DFT results

According to r2SCAN on HSE06 geometries, O on N's site next to Sc on Al's site in wurtzite AlN (space group P63mc) (charge 0, spin 1/2, about C1 symmetry, nucleus: Sc with 3 N at 2.02 to 2.13 Å and 1 O at 2.14 Å, part of the defect and with the most spin) (remark: transition-metal guests' couplings missed their lab check; the orbital term is left out, and may be large) has an isotropic ⁴⁵Sc hyperfine coupling a of 123 MHz and an axial ⁴⁵Sc hyperfine coupling b (A∥ = a + 2b) of 36.0 MHz.
At the PBEsol on HSE06 geometries level, a Sc–vacancy defect pair (Sc_Mg–Va_Mg) in B1 magnesia (charge +1, spin 1, about C2v symmetry, nucleus: Sc with 6 O at 2.04 to 2.18 Å, part of the defect, 4.6 Å from the atom with the most spin) (remark: transition-metal guests' couplings missed their lab check; HSE06, which gave the structure, may spread the hole too far) shows an isotropic ⁴⁵Sc hyperfine coupling a of -0.16 MHz and an axial ⁴⁵Sc hyperfine coupling b (A∥ = a + 2b) of 0.18 MHz.